Calculated properties

formula	symmetry	theory	elastic shear modulus [GPa]	modulus of elasticity in tension [GPa]
YTb2N	P-3m1	r²SCAN	31	79